Computed values

Formula	System	Theory	Remark	Binding energy of H relative to an interstitial H 9.1 Å into the In0.5Ga0.5As, EF at the VBM of In0.5Ga0.5As (positive = bound) [eV]	Dissociation energy to interstitial H 9.1 Å inside the In0.5Ga0.5As, Fermi level at the middle of the In0.5Ga0.5As band gap [eV]	Binding energy (bound if positive) versus interstitial H at a depth of 9.1 Å in In0.5Ga0.5As, Fermi energy at the CBM of In0.5Ga0.5As [eV]
C on As's site with added H near the interface of Al2O3 on As-terminated In0.5Ga0.5As(001)	depth 3.8 Å in the In0.5Ga0.5As, upper As-terminated (001) face against Al2O3, interface 1	HSE06	one site in one model; not checked against measurements	1.75	1.75	1.75